HSE06+D3 gives hexagonal Li4NbS2Cl3 (space group P-6m2) a calculated least direct gap of 1.87 eV, a density of 3.25 g/cm³ and an energy above competing phases of 28 meV/atom.